- ordered Rb₀.₅Na₀.₅CaCl₃ (space group No. 146): r2SCAN+rVV10 shifted to the HSE06 gap index of refraction at 589 nm for light polarized perpendicular to the c-axis 1.65, refractive index at 589 nm for light polarized along c 1.64
- ordered K₁.₅Na₀.₅MgCl₄ (space group No. 164): r2SCAN+rVV10 shifted to the HSE06 gap index of refraction at 589 nm for light polarized perpendicular to the c-axis 1.57, refractive index at 589 nm for light polarized along c 1.59
- RaH₂ (space group No. 194): r2SCAN shifted to the HSE06 gap index of refraction at 589 nm for light polarized perpendicular to the c-axis 2.16, refractive index at 589 nm for light polarized along c 2.11
- CsEuVS₄ (space group No. 11): r2SCAN+rVV10 shifted to the HSE06 gap n(589 nm) at 40° from the a axis 2.00, index of refraction for b-polarized light (589 nm) 2.28, n (λ = 589 nm, E at 21° to c) 2.34
- C17H20Br2O (space group P21): r2SCAN+rVV10 shifted to the HSE06 gap index of refraction for b-polarized light (589 nm) 1.67, n (λ = 589 nm, E at 7° to c) 1.77, principal refractive index at 589 nm (axis close to the bc-plane normal) 1.83
- Gd₆BCl₁₂ (space group No. 148): r2SCAN+rVV10 shifted to the HSE06 gap index of refraction at 589 nm for light polarized perpendicular to the c-axis 2.71, refractive index at 589 nm for light polarized along c 2.72
- KScH₂As₂O₈ (space group No. 15): r2SCAN shifted to the HSE06 gap n(589 nm) at 13° from the a axis 1.63, index of refraction for b-polarized light (589 nm) 1.65, n (λ = 589 nm, E at 33° to c) 1.69
- IrSi₃As₂ (space group No. 1): r2SCAN shifted to the HSE06 gap n (λ = 589 nm, E at 33° to c) 4.49, real part of the refractive index at 589 nm with the electric field 32° off the b axis 4.44, n(589 nm) at 45° from the a axis 4.53
- C₁₂H₂₈O₄P₂PtS₄ (space group No. 2): r2SCAN+rVV10 shifted to the HSE06 gap real part of the refractive index at 589 nm with the electric field 33° off the b axis 1.67, n(589 nm) at 25° from the a axis 1.80, n (λ = 589 nm, E at 37° to c) 1.87
- GaIrCl₆ (space group No. 5): r2SCAN+rVV10 shifted to the HSE06 gap index of refraction at 589 nm for light polarized perpendicular to the ab-plane 2.00, refractive index n_a at 589 nm 2.13, index of refraction for b-polarized light (589 nm) 2.13
- Tl₃Ba₂US₆ (space group No. 12): r2SCAN+rVV10 shifted to the HSE06 gap n(589 nm) at 7° from the a axis 2.59, index of refraction for b-polarized light (589 nm) 2.60, refractive index at 589 nm nearly normal to the ab plane 2.69
- Cs₃CrF₇ (space group No. 55): r2SCAN+U shifted to the HSE06 gap refractive index n_a at 589 nm 1.58, index of refraction for b-polarized light (589 nm) 1.58, refractive index at 589 nm for light polarized along c 1.59
- Li₂ScIO₆ (space group No. 146): r2SCAN shifted to the HSE06 gap index of refraction at 589 nm for light polarized perpendicular to the c-axis 1.92, refractive index at 589 nm for light polarized along c 1.93
- RbLi2ScCl6 (space group R-3): r2SCAN+rVV10 shifted to the HSE06 gap index of refraction at 589 nm for light polarized perpendicular to the c-axis 1.67, refractive index at 589 nm for light polarized along c 1.65
- trirutile Li₂TiF₆: r2SCAN shifted to the HSE06 gap index of refraction at 589 nm for light polarized perpendicular to the c-axis 1.56, refractive index at 589 nm for light polarized along c 1.59
- TlAgCa₂Cl₆ (space group No. 146): r2SCAN+rVV10 shifted to the HSE06 gap index of refraction at 589 nm for light polarized perpendicular to the c-axis 1.85, refractive index at 589 nm for light polarized along c 1.82